PBEsol on HSE06 geometries gives N on O's site next to N on O's site in α-Al2O3 (R-3c) (charge -1, spin 1/2, about C1 symmetry, nucleus: Al with 5 O at 1.87 to 1.98 Å and 1 N at 1.88 Å, 1.88 Å from the atom with the most spin) (remark: the isotropic part lacks core polarization) an isotropic ²⁷Al hyperfine coupling a of -13.9 MHz and an axial ²⁷Al hyperfine coupling b (A∥ = a + 2b) of 1.38 MHz. DD-PBE0 on HSE06 geometries gives a C<sub>i</sub> center in w-aluminium nitride (charge 0, spin 1, about Cs symmetry, nucleus: Al with 4 N at 1.87 to 1.90 Å, 4.59 Å from the atom with the most spin, mean of 2 alike) (remark: the ground state is unsure; the isotropic part lacks core polarization) an isotropic ²⁷Al hyperfine coupling a of 5.40 MHz and an axial ²⁷Al hyperfine coupling b (A∥ = a + 2b) of 0.45 MHz.